DFT results

K3B6O10Br in R3m by vdW-DF2 → formation energy -2.55 eV/atom
CaFe4Sb12 skutterudite by optB86b-vdW → lattice constant a 9.142 Å; vs lab value: a = 9.171 Å (skutterudite)